First-principles data

HISS run on O vacancy decorated with 2 H atoms near the amorphous Al2O3/amorphous InGaZnO4 interface, d_int = 0.4 Å (in a-Al2O3, from interface #2) (remark: one site in one model; a metastable level in HSE06; the same calculation in HSE06 missed its lab check) finished: Fermi level above the amorphous InGaZnO4 VBM at which charge states +1 and 0 have equal formation energy = 2.54 eV
HSE06 run on O vacancy decorated with 2 H atoms near the amorphous SiO2/amorphous InGaZnO4 interface, d_int = 5.6 Å (in a-SiO2, from interface #1) (remark: one site in one model; one charge is only metastable; this method missed its lab check) finished: Fermi level above the amorphous InGaZnO4 VBM at which charge states +2 and +1 have equal formation energy = 4.55 eV, Fermi level above the amorphous InGaZnO4 VBM at which charge states +2 and 0 have equal formation energy = 3.75 eV, Fermi level above the amorphous InGaZnO4 VBM at which charge states +1 and 0 have equal formation energy = 2.94 eV